Simulation summary

TlSn₂Br₅ [I4/mcm, #140], electrons as charge carriers / r2SCAN with spin–orbit coupling / Seebeck coefficient at 900 K (doping 1e+18 per cm³) -627 μV/K / Seebeck coefficient at 900 K (doping 1e+19 per cm³) -429 μV/K / Seebeck coefficient at 900 K (doping 1e+20 per cm³) -238 μV/K / Seebeck coefficient at 900 K (doping 1e+21 per cm³) -98 μV/K
iron(III) oxyfluoride [P4₂/m, #84], at 600 K / r2SCAN+U / lattice thermal conductivity within one 100 nm grain (a) 2.7 W/(m K) / lattice thermal conductivity within one 100 nm grain (b) 2.7 W/(m K) / lattice thermal conductivity within one 100 nm grain (c) 5.0 W/(m K)
Heusler Ru₂TiGa / r2SCAN / superconducting temperature at other mu star (0.10) 2.5 K / superconducting temperature at other mu star (0.16) 0.71 K
Ga5P3Te3 [Pmm2], at 300 K / r2SCAN+rVV10 / lattice thermal conductivity within one 100 nm grain (a) 8.0 W/(m K) / lattice thermal conductivity within one 100 nm grain (b) 2.9 W/(m K) / lattice thermal conductivity within one 100 nm grain (c) 3.2 W/(m K)